Simulation summary

amorphous In-Ga-Zn-O (In:Ga:Zn = 1:3:2), Ga atom (bonded to 4 O; 2.76 Å from the defect) at an O vacancy holding two H (charge +2; as one H on metal and a hydroxyl; the missing O was bonded to 1 Ga and 3 Zn; nearest metals Ga at 1.7 Å, Zn at 2.1 Å, Zn at 2.2 Å, Zn at 2.7 Å and Ga at 3.0 Å) / HSE06 on r²SCAN geometries (remark: such values missed their lab check; a learned potential made the glass; includes a lasting rearrangement of the glass) / quadrupole coupling C_Q of ⁷¹Ga: -12.4 MHz
low-density a-InGaZnO4 (ρ = 4.75 g/cm³), Ga atom (bonded to 4 O; 3.28 Å from the defect) at an O vacancy holding one H (charge +1; as H on metal; the missing O was bonded to 2 In and 1 Ga; nearest metals Ga at 1.8 Å, In at 2.3 Å, In at 2.7 Å, Zn at 3.2 Å and In at 3.5 Å) / HSE06 on r²SCAN geometries (remark: such values missed their lab check; a learned potential made the glass; the sign means little, as η is near 1) / quadrupole coupling C_Q of ⁷¹Ga: -21.6 MHz
amorphous Ga2O3, Ga atom (bonded to 6 O; 4.00 Å from the defect) at an O vacancy (charge 0; the missing O was bonded to 3 Ga; nearest metals Ga at 1.4 Å, Ga at 1.5 Å, Ga at 2.3 Å, Ga at 3.2 Å and Ga at 3.6 Å) / LAK on r²SCAN geometries (remark: such values missed their lab check; a learned potential made the glass) / quadrupole coupling C_Q of ⁷¹Ga: -18.1 MHz
Ga-Zn-O in the amorphous phase (Ga:Zn at. ratio 2:1), Ga atom (bonded to 5 O at 1.85 to 1.99 Å), quenched structure 2, no defects / DFT-r2SCAN (remark: such values missed their lab check; a learned potential made the glass) / quadrupole coupling C_Q of ⁷¹Ga: 18.6 MHz / field-gradient asymmetry η: 0.56
In-Ga-O in the amorphous phase (In:Ga at. ratio 1:2), Ga atom (bonded to 5 O; to 6 O without the defect; 2.46 Å from the defect) at an O vacancy (charge +2; the missing O was bonded to 2 In and 2 Ga; nearest metals In at 2.1 Å, Ga at 2.4 Å, Ga at 2.5 Å, In at 2.5 Å and Ga at 3.6 Å) / LAK on r²SCAN geometries (remark: such values missed their lab check; a learned potential made the glass) / quadrupole coupling C_Q of ⁷¹Ga: 23.5 MHz
amorphous In-Ga-Zn-O (In:Ga:Zn = 3:1:1), Ga atom (bonded to 5 O; 3.71 Å from the defect) at an O vacancy (charge +2; the missing O was bonded to 3 In; nearest metals In at 2.2 Å, In at 2.2 Å, In at 2.7 Å, In at 3.4 Å and In at 3.6 Å) / LAK on r²SCAN geometries (remark: such values missed their lab check; a learned potential made the glass; includes a lasting rearrangement of the glass) / quadrupole coupling C_Q of ⁷¹Ga: -17.8 MHz
amorphous In-Ga oxide (In:Ga = 1:1), Ga atom (bonded to 4 O at 1.83 to 1.91 Å), defect-free, quenched sample 1 / DFT-r2SCAN (remark: such values missed their lab check; a learned potential made the glass) / quadrupole coupling C_Q of ⁷¹Ga: 35.3 MHz / field-gradient asymmetry η: 0.35
amorphous In-Ga-Zn oxide (In:Ga:Zn = 2:3:1), Ga atom (bonded to 4 O at 1.84 to 1.87 Å), defect-free, quenched sample 2 / HSE06 on r²SCAN geometries (remark: such values missed their lab check; a learned potential made the glass; the sign means little, as η is near 1) / quadrupole coupling C_Q of ⁷¹Ga: -11.2 MHz
amorphous In-Ga-Zn oxide (In:Ga:Zn = 1:2:1), Ga atom (bonded to 4 O at 1.82 to 1.89 Å) (the lower in coupling of 2 such), defect-free, quenched sample 2 / HSE06 on r²SCAN geometries (remark: such values missed their lab check; a learned potential made the glass) / quadrupole coupling C_Q of ⁷¹Ga: -13.6 MHz
amorphous In-Ga-Zn-O (In:Ga:Zn = 3:1:2), Ga atom (bonded to 4 O at 1.81 to 1.89 Å), quenched structure 6, no defects / r²SCAN with semicore states (remark: such values missed their lab check; a learned potential made the glass) / quadrupole coupling C_Q of ⁷¹Ga: -18.1 MHz
amorphous In-Ga-Zn-O (In:Ga:Zn = 4:2:3), Ga atom (bonded to 4 O at 1.82 to 1.85 Å), quenched structure 1, no defects / LAK on r²SCAN geometries (remark: such values missed their lab check; a learned potential made the glass) / quadrupole coupling C_Q of ⁷¹Ga: -7.5 MHz
amorphous In-Ga oxide (In:Ga = 1:5), Ga atom (bonded to 5 O; 3.67 Å from the defect) at an O vacancy (charge 0; the missing O was bonded to 1 In and 3 Ga; nearest metals Ga at 1.3 Å, In at 2.2 Å, Ga at 2.4 Å, Ga at 3.0 Å and In at 3.5 Å) / DFT-r2SCAN (remark: such values missed their lab check; a learned potential made the glass) / quadrupole coupling C_Q of ⁷¹Ga: -19.9 MHz / field-gradient asymmetry η: 0.48
amorphous In-Ga-Zn-O (In:Ga:Zn = 2:1:1), Ga atom (bonded to 4 O at 1.83 to 1.88 Å), quenched structure 3, no defects / LAK on r²SCAN geometries (remark: such values missed their lab check; a learned potential made the glass) / quadrupole coupling C_Q of ⁷¹Ga: -13.7 MHz
amorphous In-Ga-Zn-O (In:Ga:Zn = 2:2:1), Ga atom (bonded to 5 O; 3.75 Å from the defect) at interstitial H (charge -1; as a hydroxyl; nearest metals In at 2.5 Å, Zn at 2.5 Å, In at 2.9 Å, Zn at 3.0 Å and In at 3.2 Å) / DFT-r2SCAN (remark: such values missed their lab check; a learned potential made the glass; metals trap two of the electrons, and in HSE06 such forms are almost never as stable as charge +1; includes a lasting rearrangement of the glass) / quadrupole coupling C_Q of ⁷¹Ga: 12.4 MHz / field-gradient asymmetry η: 0.26
Ga-Zn-O in the amorphous phase (Ga:Zn at. ratio 5:1), Ga atom (bonded to 4 O; 3.69 Å from the defect) at interstitial H (charge +1; as a hydroxyl; nearest metals Ga at 2.4 Å, Zn at 2.4 Å, Ga at 2.6 Å, Ga at 3.1 Å and Ga at 3.2 Å) / LAK on r²SCAN geometries (remark: such values missed their lab check; a learned potential made the glass) / quadrupole coupling C_Q of ⁷¹Ga: 11.8 MHz
amorphous In-Ga-Zn-O (In:Ga:Zn = 1:1:4), Ga atom (bonded to 4 O; 3.26 Å from the defect) at an O vacancy holding two H (charge 0; as two H on metals; the missing O was bonded to 1 Ga and 2 Zn; nearest metals Zn at 1.8 Å, Zn at 1.9 Å, Ga at 2.4 Å, Zn at 3.3 Å and Ga at 3.3 Å) / DFT-r2SCAN (remark: such values missed their lab check; a learned potential made the glass) / quadrupole coupling C_Q of ⁷¹Ga: -8.5 MHz / field-gradient asymmetry η: 0.67